DFT results

Rh(acac)(CO)2 adsorbed on Rh(111) precovered with 10.2 Si per nm², 1.57 nm² cell, acac: acetylacetonate
functional: r2SCAN+rVV10//rev-vdW-DF2
remark: the same calculation in rev-vdW-DF2 missed its lab check on clean surfaces; the slab's lower magnetic state isn't used
Ead (negative = bound): -3.69 eV

RuF4 adsorbed on an aluminum-terminated RuAl(100) slab precovered with 4.7 iodine atoms per nm², 1.07 nm² of surface per periodic cell
functional: rev-vdW-DF2
remark: this method missed its lab check on clean surfaces
Ead (negative = bound): -6.93 eV
adsorption energy difference from the bare surface (positive if weaker): 1.45 eV

Rh(CH2CHCH2)3 adsorbed on Si-terminated MnP-type RhSi(011) (axes b < a < c)
functional: rev-vdW-DF2
remark: this method missed its lab check
Ead (negative = bound): -1.28 eV
formation energy, ΔE_form, using solid Rh, CH4 gas and H2 gas as references: 9.16 eV

NiCp2 adsorbed on Ni/Si-terminated NiSi(111) precovered with 2.6 Si per nm², 1.54 nm² cell
functional: optB88-vdW//rev-vdW-DF2
remark: the same calculation in rev-vdW-DF2 missed its lab check on clean surfaces
Ead (negative = bound): -1.61 eV
adsorption energy difference from the bare surface (positive if weaker): 0.30 eV